With DFT-PBEsol, we obtain for a neutral vacant O site (next to 2 Sc) in Ba$_2$ScTaO$_6$ (space group #123) (periodic cell with 30 atoms) (remark: doubtful: the moment doesn't fit the electron count, so bands are partly filled on this k-mesh) a net spin magnetic moment per cell of 1.035 μ_B and a maximum atom-resolved spin moment of 0.081 μ_B.